amorphous Zr50La29Hf21 oxynitride with 44% N by r2SCAN+rVV10 (remark: a learned potential made the glass) => density ρ 6.655 g/cm^3, E 123 GPa, average cation coordination number 5.92, average bond length 2.256 Å, energy of formation ΔEf -2.77 eV atom⁻¹
amorphous La0.5Ti0.38Zr0.12O1.75 by r2SCAN+rVV10 (remark: a learned potential made the glass) => density ρ 5.408 g/cm^3, E 96.5 GPa, average cation coordination number 6.44, average bond length 2.282 Å, energy of formation ΔEf -3.62 eV atom⁻¹